Computed values

the aqueous [FeF4]²⁻ ion (distorted tetrahedral, quintet) was studied in ωB97M-V/SMD//B3LYP-D4 with no outer waters, where its WBI(Fe–F) equals 0.25.